Calculated properties

Heusler ScPd2In | r²SCAN | bare plasma frequency ω_pl 5.90 eV | Fermi-surface rms average of v_F 6.97 ×10⁵ m/s | product of electrical resistivity ρ and carrier mean free path λ 10.0 ×10⁻¹⁶ Ω m²